Relaxed structures from a DFT study of atomic I adsorbed on Ni/Si-terminated NiSi(111) precovered with 8.6 CO per nm²

They can include metastable forms and reference structures, such as a clean host or a free molecule. Learned potentials proposed many of the starting structures, and made any amorphous part.

A slab (C10INi42O10Si48), relaxed in rev-vdW-DF2 with the first 51 atoms held:
111
Lattice="12.2077 0 0 -3.6401 9.4845 0 0 0 25" pbc="T T F"
Si 10.925 0.632 6
Si 5.643 3.794 6
Si 0.36 6.955 6
Ni 10.224 2.833 6.214
Ni 4.942 5.995 6.214
Ni -0.341 9.156 6.214
Si 5.426 0.475 6.349
Si 0.144 3.637 6.349
Si 7.069 6.798 6.349
Si 1.746 1.488 6.425
Si 8.671 4.65 6.425
Si 3.389 7.811 6.425
Ni 3.874 2.291 6.56
Ni -1.409 5.453 6.56
Ni 5.516 8.614 6.56
Si 8.455 1.331 6.774
Si 3.172 4.492 6.774
Si -2.11 7.654 6.774
Ni 6.365 2.25 7.511
Ni 1.083 5.412 7.511
Ni 8.008 8.573 7.511
Ni -0.119 1.743 7.78
Ni 6.806 4.905 7.78
Ni 1.523 8.066 7.78
Si 9.998 2.662 8.517
Si 4.716 5.824 8.517
Si -0.567 8.985 8.517
Ni 2.372 1.702 8.731
Ni 9.297 4.863 8.731
Ni 4.015 8.025 8.731
Si 6.102 0.357 8.942
Si 4.499 2.505 8.866
Si 0.82 3.518 8.942
Si -0.783 5.667 8.866
Si 7.745 6.68 8.942
Si 6.142 8.828 8.866
Ni 8.229 1.16 9.077
Ni 2.947 4.321 9.077
Ni -2.336 7.483 9.077
Si 0.603 0.2 9.291
Si 7.528 3.361 9.291
Si 2.246 6.522 9.291
Ni 10.721 1.119 10.028
Ni 5.438 4.28 10.028
Ni 0.156 7.441 10.028
Ni 4.236 0.612 10.296
Ni -1.046 3.773 10.296
Ni 5.879 6.934 10.296
Si 2.147 1.531 11.033
Si 9.072 4.692 11.033
Si 3.789 7.854 11.033
Ni 1.423 3.718 11.191
Ni 8.377 6.87 11.193
Ni 6.683 0.589 11.268
Si 8.838 1.389 11.338
Si 3.563 4.535 11.383
Si -1.7 7.714 11.377
Si 6.879 8.708 11.425
Si 5.17 2.414 11.48
Si -0.071 5.514 11.548
Ni 7.291 3.2 11.633
Ni 2.029 6.322 11.559
Ni 0.4 0.01 11.652
Si 1.324 8.543 11.847
Si -0.302 2.242 11.852
Si 6.56 5.42 11.868
Ni 2.867 0.016 12.609
Ni 9.742 3.109 12.577
Ni 4.438 6.315 12.591
Ni 4.983 8.941 12.605
Ni 3.297 2.684 12.795
Ni -1.994 5.784 12.785
Si 1.252 3.537 13.538
Si 8.202 6.652 13.504
Si 6.451 0.388 13.598
Si 2.473 6.685 13.846
Si 9.533 1.156 13.864
Ni 5.833 2.628 13.892
Si 7.934 3.856 13.857
Si -1.041 7.547 13.884
Ni 7.442 8.846 13.867
Si 0.994 0.429 13.957
Si 4.209 4.39 13.976
Ni 0.304 5.681 14.131
Ni -0.591 2.111 14.233
Ni 1.092 8.482 14.222
Si -1.502 4.246 14.334
Ni 6.279 5.464 14.266
Si 5.392 7.574 14.279
Si 3.88 1.22 14.379
C 8.057 0.144 14.504
C 3.173 5.441 15.272
C -2.036 8.479 15.269
O 4.612 8.571 15.441
C 9.191 4.201 15.54
C 6.359 2.439 15.59
C 7.352 8.689 15.647
C 0.191 5.588 15.929
C -0.585 2.187 16.029
C 1.36 8.432 15.997
C 6.246 5.526 16.066
O 3.105 5.504 16.465
O -2.08 8.325 16.454
I 3.096 1.886 16.677
O 6.693 2.257 16.676
O 8.913 4.318 16.687
O 7.35 8.595 16.793
O 0.133 5.489 17.072
O 1.626 8.391 17.11
O -0.594 2.243 17.175
O 6.17 5.597 17.206

A slab (C10INi42O10Si48), relaxed in rev-vdW-DF2 with the first 51 atoms held:
111
Lattice="12.2077 0 0 -3.6401 9.4845 0 0 0 25" pbc="T T F"
Si 10.925 0.632 6
Si 5.643 3.794 6
Si 0.36 6.955 6
Ni 10.224 2.833 6.214
Ni 4.942 5.995 6.214
Ni -0.341 9.156 6.214
Si 5.426 0.475 6.349
Si 0.144 3.637 6.349
Si 7.069 6.798 6.349
Si 1.746 1.488 6.425
Si 8.671 4.65 6.425
Si 3.389 7.811 6.425
Ni 3.874 2.291 6.56
Ni -1.409 5.453 6.56
Ni 5.516 8.614 6.56
Si 8.455 1.331 6.774
Si 3.172 4.492 6.774
Si -2.11 7.654 6.774
Ni 6.365 2.25 7.511
Ni 1.083 5.412 7.511
Ni 8.008 8.573 7.511
Ni -0.119 1.743 7.78
Ni 6.806 4.905 7.78
Ni 1.523 8.066 7.78
Si 9.998 2.662 8.517
Si 4.716 5.824 8.517
Si -0.567 8.985 8.517
Ni 2.372 1.702 8.731
Ni 9.297 4.863 8.731
Ni 4.015 8.025 8.731
Si 6.102 0.357 8.942
Si 4.499 2.505 8.866
Si 0.82 3.518 8.942
Si -0.783 5.667 8.866
Si 7.745 6.68 8.942
Si 6.142 8.828 8.866
Ni 8.229 1.16 9.077
Ni 2.947 4.321 9.077
Ni -2.336 7.483 9.077
Si 0.603 0.2 9.291
Si 7.528 3.361 9.291
Si 2.246 6.522 9.291
Ni 10.721 1.119 10.028
Ni 5.438 4.28 10.028
Ni 0.156 7.441 10.028
Ni 4.236 0.612 10.296
Ni -1.046 3.773 10.296
Ni 5.879 6.934 10.296
Si 2.147 1.531 11.033
Si 9.072 4.692 11.033
Si 3.789 7.854 11.033
Ni 1.429 3.719 11.193
Ni 8.377 6.867 11.201
Ni 6.695 0.593 11.271
Si 8.853 1.409 11.349
Si 3.567 4.538 11.381
Si -1.705 7.708 11.385
Si 6.881 8.71 11.424
Si 5.181 2.413 11.471
Si -0.095 5.526 11.486
Ni 0.401 0.01 11.647
Ni 7.3 3.196 11.633
Ni 2.02 6.326 11.57
Si 1.329 8.548 11.843
Si -0.303 2.244 11.858
Si 6.555 5.413 11.866
Ni 2.871 0.015 12.599
Ni 9.764 3.128 12.606
Ni 4.445 6.319 12.587
Ni 4.993 8.953 12.608
Ni 3.312 2.672 12.783
Ni -2.001 5.757 12.802
Si 1.277 3.525 13.532
Si 8.192 6.623 13.51
Si 6.455 0.384 13.603
Ni 0.491 5.753 13.844
Si -1.01 7.525 13.848
Si 0.99 0.423 13.947
Si 9.547 1.174 13.873
Ni 5.828 2.629 13.878
Si 7.92 3.862 13.85
Si 2.545 6.721 13.866
Ni 7.444 8.835 13.862
Si 4.189 4.388 13.972
Ni -0.578 2.144 14.241
Ni 1.095 8.466 14.215
Ni 6.248 5.46 14.274
Si 5.395 7.576 14.281
Si 3.879 1.205 14.373
C 8.068 0.156 14.506
Si -1.46 4.326 14.469
C -2.022 8.438 15.242
C 3.131 5.427 15.288
O 4.624 8.583 15.442
C 9.113 4.178 15.546
C 6.34 2.425 15.577
C -0.112 5.249 15.604
C 7.368 8.677 15.644
C -0.584 2.179 16.038
C 1.297 8.355 16.001
C 6.203 5.519 16.071
O -2.069 8.285 16.425
O 3.018 5.436 16.476
I 3.092 1.855 16.669
O 6.663 2.231 16.664
O 8.824 4.245 16.695
O 0.168 5.414 16.733
O 7.371 8.573 16.789
O 1.515 8.261 17.119
O -0.593 2.211 17.185
O 6.107 5.584 17.211

A slab (C10INi42O10Si48), relaxed in rev-vdW-DF2 with the first 51 atoms held:
111
Lattice="12.2077 0 0 -3.6401 9.4845 0 0 0 25" pbc="T T F"
Si 10.925 0.632 6
Si 5.643 3.794 6
Si 0.36 6.955 6
Ni 10.224 2.833 6.214
Ni 4.942 5.995 6.214
Ni -0.341 9.156 6.214
Si 5.426 0.475 6.349
Si 0.144 3.637 6.349
Si 7.069 6.798 6.349
Si 1.746 1.488 6.425
Si 8.671 4.65 6.425
Si 3.389 7.811 6.425
Ni 3.874 2.291 6.56
Ni -1.409 5.453 6.56
Ni 5.516 8.614 6.56
Si 8.455 1.331 6.774
Si 3.172 4.492 6.774
Si -2.11 7.654 6.774
Ni 6.365 2.25 7.511
Ni 1.083 5.412 7.511
Ni 8.008 8.573 7.511
Ni -0.119 1.743 7.78
Ni 6.806 4.905 7.78
Ni 1.523 8.066 7.78
Si 9.998 2.662 8.517
Si 4.716 5.824 8.517
Si -0.567 8.985 8.517
Ni 2.372 1.702 8.731
Ni 9.297 4.863 8.731
Ni 4.015 8.025 8.731
Si 6.102 0.357 8.942
Si 4.499 2.505 8.866
Si 0.82 3.518 8.942
Si -0.783 5.667 8.866
Si 7.745 6.68 8.942
Si 6.142 8.828 8.866
Ni 8.229 1.16 9.077
Ni 2.947 4.321 9.077
Ni -2.336 7.483 9.077
Si 0.603 0.2 9.291
Si 7.528 3.361 9.291
Si 2.246 6.522 9.291
Ni 10.721 1.119 10.028
Ni 5.438 4.28 10.028
Ni 0.156 7.441 10.028
Ni 4.236 0.612 10.296
Ni -1.046 3.773 10.296
Ni 5.879 6.934 10.296
Si 2.147 1.531 11.033
Si 9.072 4.692 11.033
Si 3.789 7.854 11.033
Ni 1.432 3.716 11.185
Ni 6.669 0.582 11.281
Si 8.829 1.38 11.332
Ni 8.353 6.895 11.321
Si 3.571 4.529 11.388
Si -1.691 7.697 11.396
Si 6.85 8.723 11.408
Si 5.162 2.406 11.489
Si -0.047 5.519 11.516
Ni 7.281 3.19 11.631
Ni 2.04 6.319 11.558
Ni -3.254 9.481 11.582
Si -0.306 2.235 11.843
Si 1.311 8.532 11.85
Si 6.564 5.411 11.88
Ni 9.731 3.1 12.555
Ni 4.449 6.31 12.602
Ni 4.966 8.945 12.61
Ni 2.853 0.007 12.662
Ni -1.961 5.751 12.69
Ni 3.291 2.667 12.82
Si 1.251 3.558 13.522
Si 6.454 0.349 13.624
Si 8.303 6.603 13.741
Si 0.954 0.559 13.764
Ni 7.478 8.89 13.807
Si 9.526 1.173 13.858
Ni 5.804 2.594 13.932
Si 7.901 3.794 13.851
Si 2.483 6.654 13.859
Si -1.077 7.577 13.927
Si 4.23 4.383 13.972
Ni 0.295 5.693 14.098
Ni -0.616 2.173 14.23
Ni 1.083 8.434 14.237
Si -1.548 4.281 14.307
Ni 6.305 5.458 14.283
Si 5.462 7.577 14.265
Si 3.882 1.173 14.396
C 8.075 0.132 14.519
C -2.582 7.211 15.161
C 3.191 5.392 15.282
O 4.677 8.556 15.441
C 9.159 4.121 15.524
C 7.443 8.84 15.595
C 6.257 2.419 15.652
C 0.2 5.545 15.893
C -0.614 2.276 16.022
C 1.39 8.382 16.007
C 6.269 5.541 16.085
O -2.561 7.084 16.355
O 3.111 5.428 16.475
I 2.89 1.575 16.672
O 8.885 4.15 16.677
O 7.436 8.826 16.745
O 6.543 2.24 16.751
O 0.169 5.437 17.035
O 1.697 8.325 17.109
O -0.64 2.367 17.165
O 6.216 5.649 17.224

A slab (C10Ni42O10Si48), relaxed in rev-vdW-DF2 with the first 51 atoms held:
110
Lattice="12.2077 0 0 -3.6401 9.4845 0 0 0 25" pbc="T T F"
Si 10.925 0.632 6
Si 5.643 3.794 6
Si 0.36 6.955 6
Ni 10.224 2.833 6.214
Ni 4.942 5.995 6.214
Ni -0.341 9.156 6.214
Si 5.426 0.475 6.349
Si 0.144 3.637 6.349
Si 7.069 6.798 6.349
Si 1.746 1.488 6.425
Si 8.671 4.65 6.425
Si 3.389 7.811 6.425
Ni 3.874 2.291 6.56
Ni -1.409 5.453 6.56
Ni 5.516 8.614 6.56
Si 8.455 1.331 6.774
Si 3.172 4.492 6.774
Si -2.11 7.654 6.774
Ni 6.365 2.25 7.511
Ni 1.083 5.412 7.511
Ni 8.008 8.573 7.511
Ni -0.119 1.743 7.78
Ni 6.806 4.905 7.78
Ni 1.523 8.066 7.78
Si 9.998 2.662 8.517
Si 4.716 5.824 8.517
Si -0.567 8.985 8.517
Ni 2.372 1.702 8.731
Ni 9.297 4.863 8.731
Ni 4.015 8.025 8.731
Si 6.102 0.357 8.942
Si 4.499 2.505 8.866
Si 0.82 3.518 8.942
Si -0.783 5.667 8.866
Si 7.745 6.68 8.942
Si 6.142 8.828 8.866
Ni 8.229 1.16 9.077
Ni 2.947 4.321 9.077
Ni -2.336 7.483 9.077
Si 0.603 0.2 9.291
Si 7.528 3.361 9.291
Si 2.246 6.522 9.291
Ni 10.721 1.119 10.028
Ni 5.438 4.28 10.028
Ni 0.156 7.441 10.028
Ni 4.236 0.612 10.296
Ni -1.046 3.773 10.296
Ni 5.879 6.934 10.296
Si 2.147 1.531 11.033
Si 9.072 4.692 11.033
Si 3.789 7.854 11.033
Ni 1.429 3.72 11.184
Ni 8.371 6.874 11.196
Ni 6.688 0.59 11.257
Si 8.84 1.39 11.341
Si 3.561 4.533 11.385
Si -1.712 7.711 11.359
Si 6.872 8.711 11.436
Si 5.168 2.397 11.512
Si -0.08 5.518 11.546
Ni 0.387 0.017 11.638
Ni 7.29 3.199 11.621
Ni 2.023 6.326 11.573
Si -0.305 2.247 11.849
Si 1.341 8.556 11.849
Si 6.568 5.417 11.865
Ni -0.758 9.478 12.546
Ni 9.736 3.113 12.581
Ni 4.444 6.318 12.588
Ni 4.974 8.951 12.609
Ni 3.306 2.657 12.818
Ni -1.998 5.809 12.799
Si 1.252 3.55 13.511
Si 8.2 6.658 13.513
Si 6.439 0.421 13.618
Si 9.541 1.161 13.875
Ni 5.827 2.664 13.892
Si 7.907 3.786 13.873
Si 4.224 4.386 13.938
Si 2.499 6.692 13.882
Si -1.029 7.585 13.873
Ni 7.482 8.87 13.886
Si 1.052 0.457 13.963
Ni 0.318 5.699 14.104
Ni -0.576 2.121 14.219
Ni 1.093 8.479 14.194
Si -1.523 4.259 14.34
Ni 6.298 5.449 14.258
Si 5.421 7.574 14.268
C 8.062 0.143 14.502
Si 3.462 1.177 14.551
C 3.184 5.384 15.269
C -1.988 8.491 15.319
O 4.626 8.564 15.429
C 5.994 2.374 15.646
C 9.168 4.108 15.555
C 7.365 8.721 15.661
C 0.204 5.629 15.903
C -0.408 2.212 16.006
C 1.265 8.564 15.982
C 6.281 5.521 16.056
O 3.108 5.36 16.463
O -2.083 8.313 16.492
O 8.893 4.118 16.709
O 6.176 2.192 16.767
O 7.357 8.635 16.808
O 0.144 5.581 17.049
O -0.243 2.278 17.139
O 1.456 8.614 17.111
O 6.237 5.594 17.198
